| formula | case | functional | remark | NQCC C_Q for Ga-71 [MHz] | quadrupole asymmetry parameter η |
|---|---|---|---|---|---|
| a-InGaZnO₄ at a low density of 5.24 g/cm³ | Ga atom (neighbours O at 1.80, 1.85, 1.86 and 1.87 Å; nearest metal Zn at 2.98 Å; 2.5 Å from the defect) at interstitial H (charge +1; as a hydroxyl; nearest metals Ga at 2.4 Å, Ga at 2.5 Å, Zn at 2.9 Å, Zn at 3.1 Å and Ga at 3.2 Å) | r2SCAN | such values missed their lab check; a learned potential made the glass; the sign means little, as η is near 1 | -11.6 | 0.99 |